DFT results

Compound & Space group & Theory & Remark & ΔHf [eV/atom] \\
\hline
CsInF2Cl2 & P4/mmm & r2SCAN meta-GGA & - & -2.35 \\
orthorhombic W₂AgRh & Pmm2 & mBEEF & - & 0.32 \\
Rh6Cu3SnSi2 & Immm & optPBE-vdW & - & -0.41 \\
triclinic MgAs₄O₈ & P1̄ & OFR2 & doubtful: it includes the strain energy of another functional's geometry & -1.27 \\
trigonal SrIr₂O₆ & P3̄1m & rSCAN & doubtful: it includes the strain energy of another functional's geometry & -1.41 \\
trigonal Ag₃Al₂GaSe₆ & P31m & rev-vdW-DF2 & - & -0.46 \\
cubic Rb₂MgCdF₆ & Fm3̄m & DFT-LDA & - & -3.06 \\
Li2InGaTe4 & I-42m & MACE-MPA-0 (machine-learned potential) & - & -0.64 \\
orthorhombic MgCuPdAu & Pmmm & PET-OMAD-S (machine-learned potential) & - & -0.44 \\
rhombohedral LaZnPO & R3̄m & AM05 & doubtful: it includes the strain energy of another functional's geometry & -1.85 \\
hexagonal SrZn₂Ga₃ & P6/mmm & vdW-DF3-opt1 & - & -0.27 \\
cubic Co₄Al₅Si₃ & P4̄3m & DFT (PBEsol) & - & -0.42 \\
cubic ScHfRuNi & F4̄3m & MACE-MPA-0 (machine-learned potential) & - & -0.60 \\
tetragonal SrIrNiP₂ & I4̄m2 & DFT-LDA & - & -0.83 \\
tetragonal Rb₂AgNbO₄ & I4̄ & r2SCAN+D3(BJ)-ATM & - & -2.02 \\
Ru2CoAl3 & P-3m1 & r2SCAN meta-GGA & - & -0.67 \\
InGa2Sb3 & I-4m2 & r2SCAN meta-GGA & - & -0.22 \\
orthorhombic Ti₂IrRh₃Sn₂ & C222 & PET-MAD-S 1.6 (machine-learned potential) & - & -0.74 \\
tetragonal BaCu₂BP & I4mm & SevenNet-l3i5 (machine-learned potential) & - & -0.10 \\
trigonal ZrTi₂Te₆ & P3̄1m & DFT-LDA & - & -0.78 \\
cubic LiZrRuBi & F4̄3m & SCAN+rVV10 & - & -0.53 \\
trigonal Cd₃Sn₃S₂Se₄ & P3̄m1 & DFT-LDA & doubtful: it includes the strain energy of another functional's geometry & -0.45 \\
trigonal Sn₃Mg₃S₅Te & P3m1 & DFT (PBEsol) & - & -0.77 \\
monoclinic CoFCl & P2₁/m & r2SCAN meta-GGA & doubtful: it includes the strain energy of another functional's geometry & -1.59 \\